Computed values

Q: What does DFT-r2SCAN give for monoclinic Ag₂TaPO₆ (C2/m)?
A: The calculated minimum direct band gap is 2.687 eV.

Task: estimate the DFT-r2SCAN result for monoclinic Hg₃Zn₂Te₅ (Cm) (remark: doubtful: it includes the strain energy of another functional's geometry).
Answer: enthalpy of formation -0.33 eV/atom

Task: estimate the DFT-PBEsol result for tetragonal Sr₅Cu (P4/mmm).
Answer: mean atomic volume 41.9 A^3/atom

Q: What does DFT-HSE06 give for orthorhombic Ta₂CuCo₃Ni₂ (Cmmm)?
A: The lowest zone-centre optic mode frequency (negative when imaginary) is 122.6 cm^-1.